Q: What does r2SCAN with semicore states give for an O atom (bonded to 2 In and 1 Ga at 1.83 to 2.25 Å) in amorphous InGaZnO₄ with a low mass density of 4.75 g cm⁻³ (undefected host, quenched structure no. 5) (remark: such values missed their lab check; a learned potential made the glass)?
A: The quadrupole coupling C_Q of ¹⁷O is -3.63 MHz.